| formula | space group | method | result | experimental value |
|---|---|---|---|---|
| orthorhombic palladium disulfide | Pbca, orthorhombic | r2SCAN+rVV10 | density 4.95 g/cm³; energy above competing phases -30 meV/atom; cohesive energy 3.88 eV/atom | density = 4.91 g/cm³ |
| GdAlO₃ (gadolinium aluminate) | R-3c, rhombohedral | DFT-r2SCAN | net moment 0.0 μB/atom | - |
| AgCsH₂ | R-3c, rhombohedral | DFT-r2SCAN | energy of formation -0.1 eV/atom | - |
| ClEuH₂O₂ | P2₁/m, monoclinic | r2SCAN+rVV10 | energy of formation -2.1 eV/atom | - |